{"formula": "AuSn₂Se₄", "sg": "R3̄m", "xc": "r2SCAN+rVV10", "E_form [eV atom⁻¹]": -0.33}
{"formula": "PbZr₃N₂", "sg": "P6̄m2", "xc": "r²SCAN", "E_form [eV atom⁻¹]": -1.26}
{"formula": "BeSiN₂", "sg": "Pmc2₁", "xc": "r²SCAN", "shear modulus [GPa]": 189, "elastic modulus (E) [GPa]": 451}
{"formula": "VRhGa₂", "sg": "Pmmn", "xc": "r²SCAN", "largest local moment [μ_B]": 1.14, "saturation magnetization [T]": 0.00, "abs(P(E_F)) [%]": 0.00, "magnetic energy difference ΔE = E_other − E_FM (lowest-energy other order) [meV per magnetic atom]": -13.9}
{"formula": "YHfPd₆", "sg": "P6₃/mmc", "xc": "r²SCAN", "cell volume per atom [Å^3/atom]": 16.4}
{"formula": "BaLa₂Sc₂Si₂S", "sg": "P4/nmm", "xc": "r²SCAN", "D_calc [g/cm^3]": 4.45, "E_coh per atom [eV atom⁻¹]": 4.88, "total DOS at the Fermi energy [per eV per atom]": 0.578}
{"formula": "CuZn₂AlS₄", "sg": "Pc", "case": "Sb dopant on a S site (SbS)", "xc": "the study of a defect (r2SCAN, against HSE06's band edges)", "defect formation enthalpy at mid-gap E_F under the growth conditions most favourable to the defect [eV]": 1.95}
{"formula": "GdAlO₃ perovskite", "sg": "Pnma", "xc": "r²SCAN", "largest local moment [μ_B]": 6.86, "saturation magnetization [T]": 0.00, "magnetic energy difference ΔE = E_other − E_FM (lowest-energy other order) [meV per magnetic atom]": -2, "measured": "ordered moment 6.1 μB (for Gd, below 0.83 of the Néel temperature, neutron diffraction)"}